Crystal; Symmetry; System; Theory; Result; observed
Mn₃PtSb₂ (manganese platinum antimonide); P4̄m2; -; r²SCAN; "volumetric mass density 8.47 g/cm^3; energy above the convex hull of competing phases 30 meV/atom; cohesive energy of the solid 3.79 eV atom⁻¹; DOS at the Fermi level 0.26 per eV per atom"; -
Cu2OF2; Fddd; -; r2SCAN+U+rVV10; "volumetric mass density 4.30 g/cm^3; energy above the convex hull of competing phases 96 meV/atom"; -
AlGaTeSe₂; Cc; -; r2SCAN+rVV10; "volumetric mass density 4.76 g/cm^3; energy above the convex hull of competing phases 55 meV/atom; cohesive energy of the solid 3.63 eV atom⁻¹"; -
Cr₂WSe₅ (chromium tungsten selenide); P6₃; -; r2SCAN+rVV10; "volumetric mass density 6.69 g/cm^3; energy above the convex hull of competing phases 57 meV/atom; cohesive energy of the solid 4.37 eV atom⁻¹; DOS at the Fermi level 0.19 per eV per atom"; -
In₄NaGeSb₃; P4̄3m; -; r2SCAN+rVV10; "volumetric mass density 5.51 g/cm^3; energy above the convex hull of competing phases 6 meV/atom; cohesive energy of the solid 2.89 eV atom⁻¹; DOS at the Fermi level 0.00 per eV per atom"; -
ScIn2N3; Cm; -; r²SCAN; "volumetric mass density 6.21 g/cm^3; energy above the convex hull of competing phases 94 meV/atom; cohesive energy of the solid 4.56 eV atom⁻¹; DOS at the Fermi level 0.01 per eV per atom"; -
Hf₄O₅H₆; P2₁/m; -; r²SCAN; "volumetric mass density 10.31 g/cm^3; energy above the convex hull of competing phases 12 meV/atom; cohesive energy of the solid 5.65 eV atom⁻¹; DOS at the Fermi level 0.01 per eV per atom"; -
Sc₂Ir₅SnB₂ (scandium iridium tin boride); P4/mbm; -; r²SCAN; "volumetric mass density 14.05 g/cm^3; energy above the convex hull of competing phases -17 meV/atom; cohesive energy of the solid 6.74 eV atom⁻¹; DOS at the Fermi level 0.21 per eV per atom"; -
VMoC (vanadium molybdenum carbide); Pca2₁; -; r²SCAN; "volumetric mass density 7.59 g/cm^3; energy above the convex hull of competing phases 38 meV/atom; cohesive energy of the solid 6.36 eV atom⁻¹; DOS at the Fermi level 0.52 per eV per atom"; -
Cr2Mn3H5; P-3m1; -; r²SCAN; "volumetric mass density 6.20 g/cm^3; energy above the convex hull of competing phases 30 meV/atom; cohesive energy of the solid 2.84 eV atom⁻¹; DOS at the Fermi level 0.38 per eV per atom"; -
SrZr₂O₅ (strontium zirconium oxide); P1; -; r²SCAN; "volumetric mass density 5.17 g/cm^3; energy above the convex hull of competing phases 44 meV/atom; cohesive energy of the solid 7.03 eV atom⁻¹"; -
CrSn₃P₄ (chromium tin phosphide); P2/c; -; r2SCAN+rVV10; "volumetric mass density 5.43 g/cm^3; cohesive energy of the solid 3.54 eV atom⁻¹; DOS at the Fermi level 0.291 per eV per atom"; -
TaRu₃TiSr₅BaO₁₈; R3; -; r²SCAN; "volumetric mass density 6.20 g/cm^3; cohesive energy of the solid 5.81 eV atom⁻¹"; -
Ga₂PtSiS₆; Pmn2₁; -; r2SCAN+rVV10; "volumetric mass density 4.21 g/cm^3; energy above the convex hull of competing phases 51 meV/atom; cohesive energy of the solid 4.23 eV atom⁻¹"; -
Ca₂ZnZrS₅ (calcium zinc zirconium sulfide); Pnma; NSP calculation; r²SCAN; "volumetric mass density 3.44 g/cm^3; cohesive energy of the solid 4.76 eV atom⁻¹"; -
SrInRhO₄ (strontium indium rhodium oxide); Pnma; -; r²SCAN; "volumetric mass density 7.08 g/cm^3; energy above the convex hull of competing phases 19 meV/atom; cohesive energy of the solid 4.90 eV atom⁻¹"; -
BaCr₂ReO₆ (barium chromium rhenium oxide); P6₃22; -; r2SCAN+U; "volumetric mass density 5.98 g/cm^3; energy above the convex hull of competing phases 95 meV/atom"; -
Pt₂ZrSe₄ (platinum zirconium selenide); P3̄m1; NSP calculation; r2SCAN+rVV10; "volumetric mass density 8.45 g/cm^3; cohesive energy of the solid 4.81 eV atom⁻¹; DOS at the Fermi level 0.402 per eV per atom"; -
TaCoB2; Pnma; -; r²SCAN; "volumetric mass density 11.56 g/cm^3; cohesive energy of the solid 6.88 eV atom⁻¹; DOS at the Fermi level 0.327 per eV per atom"; -
KTlBiF₆ (potassium thallium bismuth fluoride); P3; -; r²SCAN; "volumetric mass density 6.92 g/cm^3; energy above the convex hull of competing phases 24 meV/atom; cohesive energy of the solid 3.68 eV atom⁻¹"; -
TiPd₃Si₃ (titanium palladium silicide); Pnma; -; r²SCAN; "volumetric mass density 7.12 g/cm^3; energy above the convex hull of competing phases 189 meV/atom; cohesive energy of the solid 4.91 eV atom⁻¹; DOS at the Fermi level 0.36 per eV per atom"; -
PdTiO4; P21/c; no spin; r²SCAN; "volumetric mass density 5.78 g/cm^3; cohesive energy of the solid 5.23 eV atom⁻¹"; -
GaAg₂IO₆; R3̄; -; r2SCAN+rVV10; "volumetric mass density 7.52 g/cm^3; energy above the convex hull of competing phases 123 meV/atom; cohesive energy of the solid 3.45 eV atom⁻¹"; -
Li₅AgHg₃Sb₄ (lithium silver mercury antimonide); P4̄3m; -; r2SCAN+rVV10; "volumetric mass density 7.21 g/cm^3; energy above the convex hull of competing phases 57 meV/atom; cohesive energy of the solid 2.22 eV atom⁻¹; DOS at the Fermi level 0.02 per eV per atom"; -
Ge2MoN4; P63/mmc; -; r²SCAN; "volumetric mass density 6.15 g/cm^3; energy above the convex hull of competing phases -51 meV/atom; cohesive energy of the solid 5.00 eV atom⁻¹"; -
CoOF; Pmmn; -; r2SCAN+U+rVV10; volumetric mass density 5.36 g/cm^3; -
PdTi4N3; P63/mmc; -; r²SCAN; "volumetric mass density 6.38 g/cm^3; energy above the convex hull of competing phases 56 meV/atom; cohesive energy of the solid 6.24 eV atom⁻¹; DOS at the Fermi level 0.45 per eV per atom"; -
KAgC (potassium silver carbide); C2/m; NSP calculation; r²SCAN; "volumetric mass density 3.49 g/cm^3; cohesive energy of the solid 3.45 eV atom⁻¹; DOS at the Fermi level 0.043 per eV per atom"; -
NaGaSn7; P31; -; r2SCAN+rVV10; "volumetric mass density 5.23 g/cm^3; energy above the convex hull of competing phases 30 meV/atom; cohesive energy of the solid 3.22 eV atom⁻¹"; -
intermetallic Pt₂ZnGa; I4/mmm; -; r²SCAN; "volumetric mass density 15.14 g/cm^3; cohesive energy of the solid 4.53 eV atom⁻¹; DOS at the Fermi level 0.21 per eV per atom"; -
Ni₂Mo₃O₈ (nickel molybdenum oxide); P6₃mc; -; r²SCAN; "volumetric mass density 6.29 g/cm^3; energy above the convex hull of competing phases 5 meV/atom; cohesive energy of the solid 5.58 eV atom⁻¹"; -
ZnSiO₃; R3c; -; r²SCAN; "volumetric mass density 5.61 g/cm^3; energy above the convex hull of competing phases 225 meV/atom; cohesive energy of the solid 5.20 eV atom⁻¹"; ZnSiO3 (ilmenite, R-3): density 5.253 g/cm³ (X-ray density, powder X-ray diffraction)